Computed values

We ran TM on MgAl2Se4 (I-42m) (+3% biaxial strain in the (001) plane) and found that its energy difference ΔE with respect to the unstrained lattice is 10.60 meV/atom and its average of the two in-plane principal stresses (tension taken as positive) is 2.218 GPa.
When CuF3 (R-3c) (+2.4% biaxial strain in the (10-10) plane, other dimensions held) is calculated with DFT-HSE06 (remark: doubtful), the energy difference ΔE with respect to the unstrained lattice is -97.36 meV/atom and the average of the two in-plane principal stresses (tension taken as positive) is 0.402 GPa.
When wolframite-type ZnMoO4 (ε_[001] = -1.5%, uniaxial) is calculated with MACE-MPA-0 (machine-learned potential), the energy difference ΔE with respect to the unstrained lattice is 1.176 meV/atom and the uniaxial stress (tension positive) is -2.155 GPa.
When TiSiO4 (I-4, #82) (biaxially strained by +3% in the (001) plane, cell otherwise fixed) is calculated with MACE-MPA-0 (machine-learned potential) (remark: doubtful: the cell's symmetry or starting geometry may have kept it from a lower structure), the energy difference ΔE with respect to the unstrained lattice is 7.047 meV/atom and the average of the two in-plane principal stresses (tension taken as positive) is -2.168 GPa.
When ZnCdSn2P2As2 (C2, #5) (ε_[001] = +2%, uniaxial) is calculated with DFT-PBEsol, the energy difference ΔE with respect to the unstrained lattice is 1.679 meV/atom and the uniaxial stress (tension positive) is 1.098 GPa.
When zinc-blende ZnS ([110]–[001] shear strain: +4.5%) is calculated with DFT (LDA), the energy difference ΔE with respect to the unstrained lattice is 5.556 meV/atom and the shear stress τ is 2.143 GPa.
We ran DFT (LDA) on Li2BaTiO4 (I-42m, #121) (ε_[001] = +1.5%, uniaxial) and found that its energy difference ΔE with respect to the unstrained lattice is 0.888 meV/atom and its uniaxial stress (tension positive) is 1.600 GPa.
When BN (Fmm2, #42) ([001]–[010] shear strain: +5.4%) is calculated with GFN1-xTB (tight binding), the energy difference ΔE with respect to the unstrained lattice is -0.004 meV/atom and the shear stress τ is -0.001 GPa.
When Cs3K2AgSb2 (R-3m, #166) (biaxially strained by -4.5% in the (0001) plane, cell otherwise fixed) is calculated with DFT-PBEsol, the energy difference ΔE with respect to the unstrained lattice is 23.78 meV/atom and the average of the two in-plane principal stresses (tension taken as positive) is -2.373 GPa.
When InAlP2 (P-4m2, #115) (biaxially strained by +1.5% in the (110) plane, cell otherwise fixed) is calculated with DFT (LDA), the energy difference ΔE with respect to the unstrained lattice is 5.027 meV/atom and the average of the two in-plane principal stresses (tension taken as positive) is 2.521 GPa.
We ran DFT-PBEsol on Sc2GaN3 (I4/mmm, #139) (biaxial ε∥ = +1%, (001) plane) and found that its energy difference ΔE with respect to the unstrained lattice is 2.446 meV/atom and its average of the two in-plane principal stresses (tension taken as positive) is 3.583 GPa.
We ran PET-OMat-S (machine-learned potential) on LiScNiSi (F-43m, #216) (biaxial ε∥ = +1.2%, (001) plane) and found that its energy difference ΔE with respect to the unstrained lattice is 2.525 meV/atom and its average of the two in-plane principal stresses (tension taken as positive) is 2.496 GPa.
We ran WC on GaAl3As3Sb (Cm) (-1.5% biaxial strain in the (100) plane, other dimensions held) and found that its energy difference ΔE with respect to the unstrained lattice is 5.854 meV/atom and its average of the two in-plane principal stresses (tension taken as positive) is -2.621 GPa.
When Hg4ZnS5 (I-4m2) (+1% uniaxial strain along [100]) is calculated with optB88-vdW, the energy difference ΔE with respect to the unstrained lattice is 0.302 meV/atom and the uniaxial stress (tension positive) is 0.420 GPa.
When Al3PSb2 (I-4m2, #119) (biaxial ε∥ = -4.5%, (001) plane) is calculated with PET-OMAD-S (machine-learned potential), the energy difference ΔE with respect to the unstrained lattice is 30.02 meV/atom and the average of the two in-plane principal stresses (tension taken as positive) is -4.322 GPa.
We ran DFT-r2SCAN on Sr3Ca3GeO8 (C2/m) (+1.5% biaxial strain in the (001) plane) and found that its energy difference ΔE with respect to the unstrained lattice is 4.823 meV/atom and its average of the two in-plane principal stresses (tension taken as positive) is 3.230 GPa.
We ran GFN1-xTB (tight binding) on B1 InN (ε_[110] = -3%, uniaxial) and found that its energy difference ΔE with respect to the unstrained lattice is 6.286 meV/atom and its uniaxial stress (tension positive) is -4.878 GPa.
We ran DFT-r2SCAN on HgZn4Te5 (I-4m2, #119) ([100]–[001] shear strain: +2.4%) and found that its energy difference ΔE with respect to the unstrained lattice is 1.585 meV/atom and its shear stress τ is 0.710 GPa.
When Ti2Rh (I4/mmm, #139) (biaxially strained by -3.6% in the (001) plane, cell otherwise fixed) is calculated with PET-OMAD-S (machine-learned potential), the energy difference ΔE with respect to the unstrained lattice is 46.92 meV/atom and the average of the two in-plane principal stresses (tension taken as positive) is -15.39 GPa.
We ran DFT-r2SCAN on Pb4CdSTe4 (R3m, #160) ([11-20]–[1-100] shear strain: +3.6%) and found that its energy difference ΔE with respect to the unstrained lattice is 1.659 meV/atom and its shear stress τ is 0.465 GPa.
We ran SevenNet-0 (machine-learned potential) on Au (Fm-3m) (+3% biaxial strain in the (111) plane) and found that its energy difference ΔE with respect to the unstrained lattice is 5.626 meV/atom and its average of the two in-plane principal stresses (tension taken as positive) is 1.884 GPa.
We ran DFT-PBEsol on LiAgGa2Te4 (I-4, #82) (ε_[110] = +1.2%, uniaxial) and found that its energy difference ΔE with respect to the unstrained lattice is 0.525 meV/atom and its uniaxial stress (tension positive) is 0.473 GPa.
When CsK3H4 (I4/mmm, #139) (biaxial ε∥ = +1.6%, (001) plane) is calculated with PET-OMat-S+D3(BJ) (machine-learned potential), the energy difference ΔE with respect to the unstrained lattice is 1.263 meV/atom and the average of the two in-plane principal stresses (tension taken as positive) is 0.497 GPa.
We ran GFN1-xTB (tight binding) on In4AlN5 (R3m, #160) (ε_[1-100] = -4.5%, uniaxial) and found that its energy difference ΔE with respect to the unstrained lattice is 9.429 meV/atom and its uniaxial stress (tension positive) is -4.002 GPa.
We ran PET-OMAD-S (machine-learned potential) on Ag8CuNi (Cmmm) (+3% biaxial strain in the (001) plane, other dimensions held) and found that its energy difference ΔE with respect to the unstrained lattice is 20.56 meV/atom and its average of the two in-plane principal stresses (tension taken as positive) is 6.551 GPa.
When WZnAl2 (I-4m2, #119) (biaxial ε∥ = -1%, (001) plane) is calculated with DFT-HSE06, the energy difference ΔE with respect to the unstrained lattice is 3.573 meV/atom and the average of the two in-plane principal stresses (tension taken as positive) is -4.007 GPa.
When hexagonal ZnTe (P6_3mc, #186) (ε_[0001] = +1.5%, uniaxial) is calculated with bond-order (force field), the energy difference ΔE with respect to the unstrained lattice is 1.359 meV/atom and the uniaxial stress (tension positive) is 1.048 GPa.
When CuHg2GaTe3S (Cm, #8) (biaxial ε∥ = +2.4%, (001) plane) is calculated with DFT-r2SCAN, the energy difference ΔE with respect to the unstrained lattice is 5.102 meV/atom and the average of the two in-plane principal stresses (tension taken as positive) is 1.153 GPa.
We ran DFT-r2SCAN on AlB2N3 (I-4m2) (+1% biaxial strain in the (001) plane) and found that its energy difference ΔE with respect to the unstrained lattice is 2.611 meV/atom and its average of the two in-plane principal stresses (tension taken as positive) is 6.129 GPa.
We ran PET-OMat-S (machine-learned potential) on ZrIrZnIn (F-43m, #216) (ε_[110] = -1%, uniaxial) and found that its energy difference ΔE with respect to the unstrained lattice is 0.127 meV/atom and its uniaxial stress (tension positive) is -0.297 GPa.
When MgAlIn2 (I-4m2, #119) (biaxial ε∥ = -1.5%, (001) plane) is calculated with TM (remark: doubtful), the energy difference ΔE with respect to the unstrained lattice is 2.340 meV/atom.
We ran optB88-vdW on Sr5Se4Te (Immm) (+3.6% uniaxial strain along [001], other dimensions held) and found that its energy difference ΔE with respect to the unstrained lattice is 9.768 meV/atom and its uniaxial stress (tension positive) is 2.639 GPa.